Calculated properties

Si2 Zr1 [Cmcm], platinum impurity atoms dissolved, rich limits set by the pure elements or spontaneous vacancies, ignoring other compounds by RPBE on r2SCAN geometries (remark: not checked against measurements) -> equilibrium activation energy of diffusion as an interstitial, from its most stable site (Zr-rich) 3.75 eV, equilibrium activation energy of diffusion as an interstitial, from its most stable site (Si-rich) 2.92 eV
OH⁻-mediated Si–Ge bond scission in the SiGe model cluster SiH₂(GeH₃)-GeH₃ in water, no further explicit waters, etchant at 1 mol/L, associative path by ωB97M-V/SMD//B3LYP-D4 (remark: this method missed its lab check; with so few waters the separated reactants lie too high, so the etchant seems too reactive) -> electronic energy of the reactant complex relative to the separated reactants -8.4 kJ/mol, electronic energy of the first transition state relative to the separated reactants (Si-O forms) -4.4 kJ/mol, electronic energy of the first intermediate relative to the separated reactants (adduct) -49.3 kJ/mol, electronic energy of the second transition state relative to the separated reactants (Si-Ge breaks) -46.8 kJ/mol, electronic energy of the second intermediate relative to the separated reactants (with the bond broken and a new group on the center) -77.2 kJ/mol, electronic energy of the third transition state relative to the separated reactants (H transfer) -43.5 kJ/mol
reaction Al(Cp)* → Al* + (Cp)* on Al/Cu-terminated η2-CuAl(001) (axes b < c < a) by rev-vdW-DF2 (remark: this method missed its lab check; only an estimate, as no saddle converged) -> activation barrier from the adsorbed reactant 0.06 eV, energy of the transition state relative to the gas-phase reactant -1.24 eV
bare AlN(10-10), ordered monolayer of the carboxylic acid C12H24O3 (R-COOH → RCOO* + H*, R = 11-hydroxyundecyl, H* on a surface anion) by optB88-vdW on rev-vdW-DF2 geometries (remark: this kind of calculation missed its lab check) -> packing density with the lowest energy per molecule (out of 2.59, 3.24 and 4.32) 3.24 molecules/nm²
α-cristobalite SiO₂(101) slab with 4.9 surface NH₂ sites per nm², reaction N-H* + GaMe3 → N-GaMe2* + CH4 (first ligand exchange), 1.63 nm² cell by r2SCAN+rVV10 (remark: this method missed its lab check on barriers; the surface is metastable, as it has a lower form) -> activation barrier (from the adsorbed state) 1.35 eV, transition-state energy (relative to the separated reactants) 0.23 eV, reverse barrier (from the adsorbed products) 1.60 eV
amorphous phase of In-Ga-Zn-O with 1:2:1 cation stoichiometry, O atom (bonded to 1 In, 1 Ga and 1 Zn; 2.95 Å from the defect) at interstitial H (charge +1; as a hydroxyl; nearest metals Ga at 2.4 Å, Ga at 2.5 Å, Zn at 2.9 Å, In at 3.1 Å and Ga at 3.2 Å) by r²SCAN (remark: such values missed their lab check; a learned potential made the glass; the sign means little, as η is near 1) -> quadrupole coupling C_Q of ¹⁷O 5.26 MHz, field-gradient asymmetry η 0.91
silver at the coincidence-lattice interface of molybdenum (110) with the (0001) face of β-phase Si₃N₄, substituting on the most compressed Mo site, one solute atom per 1.05 nm², matched at 15:2 surface cells, rotated by 19.5°, Si3N4 strained by 3.6% and 1.5% by r²SCAN (remark: not checked against measurements; an idealized interface, with no sites tried inside the Si3N4) -> segregation energy from a substitutional site in bulk Mo (negative if bound) 0.07 eV
non-crystalline In-Ga oxide of metal composition In:Ga = 2:1, Ga atom (bonded to 6 O; 3.50 Å from the defect) at an O vacancy holding one H (charge +1; as H on metal; the missing O was bonded to 2 In and 2 Ga; nearest metals Ga at 1.8 Å, Ga at 2.6 Å, In at 2.7 Å, Ga at 3.5 Å and Ga at 3.5 Å) by LAK on r2SCAN geometries (remark: such values missed their lab check; a learned potential made the glass; includes a lasting rearrangement of the glass) -> quadrupole coupling C_Q of ⁷¹Ga -8.8 MHz
a-InGaZnO₄, O atom (bonded to 2 In, 1 Ga and 1 Zn; 2.85 Å from the defect) at an O vacancy (charge +2; the missing O was bonded to 2 Ga and 1 Zn; nearest metals Zn at 2.1 Å, Ga at 2.4 Å, Zn at 2.9 Å, Ga at 2.9 Å and In at 3.1 Å) by LAK on r2SCAN geometries (remark: such values missed their lab check; a learned potential made the glass) -> quadrupole coupling C_Q of ¹⁷O 2.77 MHz
the reactant complex of the gas-phase abstraction Cu(P(CH3)3)(acac) + NH2 → Cu(P(CH2)(CH3)2)(acac) + NH3, doublet; acac: acetylacetonate by PBE0-D3(BJ)//ωB97X-D3(BJ) (remark: not checked against measurements) -> enthalpy at 298 K relative to the separated reactants -109.6 kJ/mol
reaction Si(CH3)(N(C(CH3)(NCH3))(CH3))* → Me-amd* + SiCH3* on Co(0001), Me-amd: N,N'-dimethylacetamidinate by RPBE//rev-vdW-DF2 -> activation barrier from the adsorbed reactant 0.23 eV
the reaction Sc(MeCp)3(g) + 3 AlH3(N(CH3)3)(g) → Al3Sc(s) + 3 cyclo[C(CH2)CHCHCHCH](g) + 3 N(CH3)3(g) + 6 H2(g) by CCSD(T) with measured sublimation enthalpies and rev-vdW-DF2's formation energy of the solid -> reaction enthalpy at 298 K 5.71 eV
a-In₂O₃, 18 O atoms (those within 4 Å of the defect) at an O vacancy with one H 2.5 Å away (charge -1; as H on metal; the missing O was bonded to 3 In; the metals nearest to the vacant site are In at 1.7 Å, In at 2.0 Å, In at 2.5 Å, In at 3.3 Å and In at 4.0 Å) by r²SCAN (remark: not checked against measurements; a learned potential made the glass; it may ionize in a larger cell; metals trap two of the electrons, and in HSE06 such forms are almost never as stable as charge +1; without the cell's charged background, about 0.2 eV higher per unit of positive charge) -> mean initial-state O 1s binding-energy shift (relative to the same atoms without the defect) 0.00 eV
reaction HCOOH* → CHOH* + O* on Ru(10-15) precovered with 1.2 DMBD per nm², 1.69 nm² cell, dmbd: 2,3-dimethylbutadiene by optB88-vdW//rev-vdW-DF2 (remark: the same calculation in rev-vdW-DF2 missed its lab check on clean surfaces' barriers; an adsorbed state may be short-lived) -> activation barrier from the adsorbed reactant 0.72 eV
dissociation of Si₂H₆* into SiH₃SiH₂* and H* on the Si-terminated C54 TiSi₂(111) surface precovered with 5.9 I atoms/nm², 1.36 nm² cell by RPBE//rev-vdW-DF2 (remark: not checked against measurements; the surface itself rearranges; the layer rearranges into a higher form than its reference, and a lower one may exist; the layer has a lower arrangement that the search missed) -> reaction energy (each species adsorbed separately) 0.57 eV
Hf [P6₃/mmc], vacancy-assisted potassium migration, on Hf's site, paired with a vacancy of Hf by r²SCAN (remark: not checked against measurements) -> migration barrier (in all three dimensions) 1.37 eV, top of the highest hop in which the guest moves (above the lowest guest-vacancy pair) 1.37 eV, solute-vacancy binding energy (positive if they attract) 0.73 eV